Ca2InN (Cmcm) (r2SCAN structure, axes a < c < b) was studied in LAK + Boltzmann transport with a constant mean free path (remark: the same calculation in r2SCAN missed its lab check; so anisotropic that a polycrystal's value can lie far from the mean; numerically unsure, as it hardly conducts in one direction), where its weak-field ordinary Hall coefficient at 295 K with the magnetic field along the a axis equals 9.98 ×10⁻¹⁰ m³/C, its ordinary Hall coefficient for B ∥ b and ωcτ ≪ 1 at 295 K (RH < 0 for electrons) equals 7.58 ×10⁻¹⁰ m³/C, its normal Hall coefficient at 295 K in a weak magnetic field parallel to c (negative for n-type conduction) equals 21.3 ×10⁻¹⁰ m³/C and its ordinary ⟨RH⟩ (295 K, B → 0, orientation average) equals 13.0 ×10⁻¹⁰ m³/C.
Within r2SCAN, a Ga atom (neighbours O at 1.83, 1.86, 1.87 and 1.87 Å; nearest metal Ga at 2.78 Å; 4.01 Å from the defect) at an O vacancy (charge +1; the missing O was bonded to 3 Ga; nearest metals Ga at 1.7 Å, Ga at 2.0 Å, Ga at 2.3 Å, Ga at 3.1 Å and Ga at 3.6 Å) in non-crystalline Ga2O3 (remark: a learned potential made the glass; this form is never the stable one in HSE06) is found to have a site-projected s spin magnetisation (PAW sphere) of 0.005 electrons, a p-electron spin moment of the atom within its PAW sphere of 0.004 electrons and an atomic d spin population ρd within the PAW radius of 0.000 electrons.